Calculated properties

CuZnTeI [P3m1]
functional: r2SCAN with spin-orbit coupling
r2SCAN k-linear spin-splitting coefficient at the VBM: 0.06 eV Å
valley splitting at the valence band maximum (r2SCAN): 0.000 meV

defect chalcopyrite Ga$_2$ZnTe$_4$
functional: r2SCAN with spin-orbit coupling
r2SCAN k-linear spin-splitting coefficient at the VBM: 0.11 eV Å
valley splitting at the valence band maximum (r2SCAN): 0.000 meV

rhombohedral In$_2$BiSe$_3$I [No. 160]
functional: r2SCAN with spin-orbit coupling
r2SCAN k-linear spin-splitting coefficient at the VBM: 0.66 eV Å
valley splitting at the valence band maximum (r2SCAN): 0.000 meV